First-principles data

With r2SCAN, we obtain for Mn substituting for Co at the Σ3 (112)[1-10] symmetric tilt boundary in fluorite CoSi2 (energetically preferred site, 1.04 nm² of boundary area per solute atom) a shortest Mn-Si distance from the solute of 2.38 Å, a Bader charge of the Mn solute of 0.04 e, a Hirshfeld magnetic moment of the Mn solute of 2.09 μB and a Voronoi volume of the Mn solute of 13.4 Å³.

Calculations on gaseous SnMe3(GeH3) (name: (germyl)trimethyltin) with binary-encounter-Bethe (BEB) theory on G0W0 levels//ωB97X-D3(BJ) (remark: not checked against measurements) yield an electron-impact ionization rate coefficient (Maxwellian electrons, kT = 2 eV) of 6.2e-16 m³/s, an electron-impact ionization rate coefficient (Maxwellian electrons, kT = 3 eV) of 4.9e-15 m³/s, an electron-impact ionization rate coefficient (Maxwellian electrons, kT = 5 eV) of 3.1e-14 m³/s and an electron-impact ionization rate coefficient (Maxwellian electrons, kT = 10 eV) of 1.5e-13 m³/s.

Calculations on an N atom (in C6H18N3Ti; bonded to 2 C and Ti; one of 3 alike) of the adsorbed product of the step Si-H* + Ti(NMe2)4 → Si-Ti(NMe2)3* + HNMe2 on dimerized (100) surface of Si0.5Ge0.5 with (2×1) periodicity and one hydrogen atom adsorbed on each dimer atom (areal coverage of 0.82 per square nanometer) with r²SCAN on r²SCAN+rVV10 geometries (remark: one random arrangement of the alloy; the product may have lower forms) yield a Bader charge of N (ground state) of -1.25 e, a Bader charge of N (with the core hole, counting its charge) of -1.19 e, an adsorbate's gain of Bader electrons with the core hole (which overstates the charge transfer) of 0.26 and a range of the initial-state N 1s shifts over the like atoms (highest less lowest) of 0.05 eV.

Calculations on the reaction Ni(CH2CHCH2)(Cp)* → Ni(CH2CHCH)(Cp)* + H* on Al-terminated Ni2Al3(10-11) with rev-vdW-DF2 (remark: this method puts whole depositions too far uphill) yield a reaction energy (each species adsorbed separately) of -2.32 eV.

Calculations on the ligand transfer O* + SOCl2 → O-SOCl* + Cl*, which hands Cl to a top La atom (originally bonded to 6 O) on bare (0001) surface of hexagonal La2O3 (A = 1.20 nm² per surface cell) with rev-vdW-DF2//r²SCAN+rVV10 (remark: not checked against measurements; a lower path may exist) yield an activation barrier (from the adsorbed state) of 0.05 eV, a transition-state energy (relative to the separated reactants) of -0.74 eV, a reverse barrier of 1.27 eV and an overall barrier (largest rise from any state to a later one) of 0.05 eV.

Calculations on Mn_i in w-InN (Mn chemical potential of -1.12 eV relative to its elemental reference) with r²SCAN with HSE06 band edges (remark: an unsure finite-size correction; a lower state may be missing; not checked against measurements) yield a formation energy with Fermi level at valence band top (charge +3) of 0.27 eV, a formation energy with Fermi level at valence band top (charge +2) of 0.29 eV and a formation energy with Fermi level in mid gap of 0.97 eV.

With r2SCAN, we obtain for a Ga atom (bonded to 4 O; 3.85 Å from the defect) at an O vacancy (charge 0; the missing O was bonded to 2 In and 1 Zn; nearest metals In at 1.7 Å, In at 2.2 Å, Zn at 2.4 Å, In at 3.0 Å and In at 3.1 Å) in amorphous indium gallium zinc oxide with an atomic ratio of In:Ga:Zn = 2:1:3 (remark: not checked against measurements; a learned potential made the glass; with the core hole its sign may differ) an initial-state Ga 1s binding-energy shift (relative to its element's mean in the defect-free film) of 0.08 eV and an initial-state Ga 1s binding-energy shift (relative to the same atom without the defect) of 0.03 eV.

Calculations on the ligand transfer Cl* + Htfac → tfac* + HCl (tfac = trifluoroacetylacetonate), which hands tfac to a top Hf atom (originally bonded to 4 O and 3 Cl) on chlorine-terminated m-HfO2(-111) with a Cl surface density of 9.2 nm⁻² (A = 1.31 nm² per surface cell) with r²SCAN+rVV10 (remark: includes the strain of a crowded layer) yield a O-Hf distance at the transition state (a bond that the reaction forms) of 2.11 Å, a H-Cl distance at the transition state (a bond that the reaction forms) of 1.40 Å, a H-O distance at the transition state (a bond that the reaction breaks) of 1.39 Å and a lower bound on the transition state's imaginary frequency of 35 cm-1.

Calculations on the second intermediate in the aqueous cleavage of the Zr-O bond of Zr(OSiH3)2(OH)-OSiH3 (a cluster model of a silicate of Zr) by H2O2 (keeping its O-O bond) (3 further explicit waters, etchant at 1 mol/L, a path on which the metal first binds the new group; at this point: with the bond whole and a new group other than water on the metal) with B3LYP-D4/C-PCM yield a Zr-O distance (bond to the leaving group) of 2.034 Å.

With DD-r²SCAN, we obtain for a defect pair of a vacancy on the silicon sublattice and a vanadium-for-silicon substitution in 4H-SiC in P6_3mc, no. 186 (energetically preferred configuration in each charge state) (remark: the spin is unsure; not checked against measurements) a lowest principal value of the elastic dipole (positive if it expands the crystal) (charge -1, Fermi level at the valence band top) of 3.1 eV, a middle principal value of the elastic dipole (positive if it expands the crystal) (charge -1, Fermi level at the valence band top) of 7.8 eV and a highest principal value of the elastic dipole (positive if it expands the crystal) (charge -1, Fermi level at the valence band top) of 9.1 eV.

Calculations on ferroelectric t-PbZr0.5Ti0.5O3(001) (P4mm) between (001)-oriented vanadium plates with no voltage across them (17 cation planes thick, ending in PbO, ordered alloy, bcc V strained to fit the film, single domain, at the interface that the polarization points toward) with r²SCAN+rVV10 (remark: not checked against measurements; the electrode is strained by up to 5.3%; an interface reacted) yield an areal density of contacts from the film's O to the electrode's V of 3.1 per nm², a shortest length of contacts from the film's O to the electrode's V of 1.96 Å, a mean length of contacts from the film's O to the electrode's V of 1.96 Å, an areal density of contacts from the film's Pb to the electrode's V of 18.9 per nm², a shortest length of contacts from the film's Pb to the electrode's V of 2.67 Å and a mean length of contacts from the film's Pb to the electrode's V of 3.07 Å.

Calculations on the Zn_Al-Y_Al complex in alpha-Al2O3 in R-3c, no. 167 (charge +1, spin 1, about C1 symmetry, nucleus: O with 4 Al at 1.86 to 2.00 Å, 4.7 Å from the atom with the most spin) with HSE06 yield a net p spin on the atom (in its PAW sphere) of 0.060 electrons.

With PBEsol, we obtain for a CaTiO3–CaHfO3 perovskite superlattice with (111) orientation (2/2 period, free-standing, monoclinic Pc, a_pc ≤ b_pc ≤ c_pc) (remark: the same calculation in PBEsol on the r2SCAN+rVV10 structure missed its lab check) an optical permittivity along a of 5.23, an optical permittivity along b of 5.27 and an optical permittivity along c of 5.27.

Calculations on the H_i-As_Ge complex in rutile GeO2 in P4_2/mnm, no. 136 (charge +1, spin 1/2, about C1 symmetry, nucleus: O with 2 Ge at 1.88 to 1.89 Å and 1 As at 1.92 Å, 1.92 Å from the atom with the most spin) with HSE06 (remark: this charge is never the stable one) yield a principal ¹⁷O hyperfine value (smallest in size) of -103 MHz, a principal ¹⁷O hyperfine value (middle in size) of -104 MHz, a principal ¹⁷O hyperfine value (largest in size) of -146 MHz and a core-polarization part of the isotropic ¹⁷O hyperfine coupling of 9.62 MHz.

Calculations on a C atom (bonded to 3 F and C; one of 2 alike) of intact adsorbed hexafluoroacetylacetone (enol) on hydroxylated (0001) surface of wurtzite ZnO with 5.6 bridging OH groups per nm² (areal coverage of 0.92 per square nanometer) with PBEsol ΔSCF on r²SCAN+rVV10 geometries (remark: its lab check passed, but had no case like this; the slab has an unscreened polarization field; the slab's own field lowers the top's lines by roughly 0.2 eV against the substrate's; a bond of the surface opens) yield a core-level C 1s binding energy (from the vacuum level of the adsorbate-free surface, calibrated to one measured line) of 294.99 eV.

With r²SCAN+rVV10, we obtain for Cl diffusion along the coincidence interface of Ir(111) with two sheets of graphene (13:16 interface supercell, layers twisted by 13.9°, graphene lattice strained -0.5% and -0.5%) (remark: the same calculation in r2SCAN missed its lab check; an idealized interface) an activation energy including any defect formation (along [-101]) of 0.65 eV, an activation energy including any defect formation (along [1-21]) of 0.65 eV, an activation energy in the easiest direction minus the bulk's of -2.65 eV and an activation energy in the easiest direction minus the bulk's, plus the segregation energy of -7.13 eV.